1. rutile TiO<sub>2</sub> with 4 F_O and 1 V_Ti per 8-f.u. cell, lowest in energy of the arrangements tried, relaxed to σ<sub>ij</sub> = 0, C2/m space group: DD-PBE0 on r2SCAN+rVV10 geometries (remark: not checked against measurements) calculated band-gap energy 3.76 eV
2. polar orthorhombic (Pca21) Hf0.5Zr0.5O2 with La on 12.5% of the cation sites and compensating vacancies on 3.12% of the O sites, (111) film at 0% biaxial strain, one quasi-random Hf14Zr14La4O62 cell: DFT (LDA) (remark: not checked against measurements; the polar phase is strongly distorted) direction-averaged clamped-strain static permittivity 28.2, out-of-plane static dielectric constant at fixed strain 26.4, average high-frequency dielectric constant ε<sub>∞</sub> 5.23, static k value along the long a-axis at fixed strain 23.3, b-axis static k value at fixed strain 27.6, static dielectric constant along the polar c axis at fixed strain 33.6
3. a single Rh adatom at a B step (with a triangular microfacet), with Ti in every second site of its edge, of Rh(111): transition-state theory on PBEsol (remark: the same calculation in r2SCAN+rVV10 missed its lab check on barriers; the adatom is metastable, as it's lower once it enters or rearranges the surface; the added element's arrangement is assumed; the prefactor is assumed, and may be tenfold off; only a scale, as the barrier is under 3 kT) per-path rate constant for interlayer exchange down the step at 25 °C 1.4e+12 s⁻¹, per-path rate constant for interlayer exchange down the step at 100 °C 1.5e+12 s⁻¹, per-path rate constant for interlayer exchange down the step at 250 °C 1.7e+12 s⁻¹, per-path rate constant for interlayer exchange down the step at 400 °C 1.8e+12 s⁻¹
4. C interstitial at the asymmetric Σ17 (1 -5 5)/(-7 -1 1) grain boundary in bcc Mo (misorientation 61.9°), site at rank 1 of 64 in descending stability according to a machine-learned interatomic potential, solute atoms per area 0.71 nm⁻²: RPBE (remark: not checked against measurements) impurity segregation energy from the most stable site in the molybdenum bulk (negative if the impurity is bound) -2.09 eV